- gas-phase oxidative addition Ir(MeCp) + H2S → IrH(MeCp)(SH): ωB97X-D3(BJ) product S-H distance for the bond that was broken 2.65 Å, S–H Mayer bond order in the product (broken bond) 0.00, new Ir–S bond length in the product 2.22 Å, Mayer bond order of the new Ir-S bond in the product 1.24, new Ir–H bond length in the product 1.60 Å, Mayer bond order of the new Ir-H bond in the product 0.93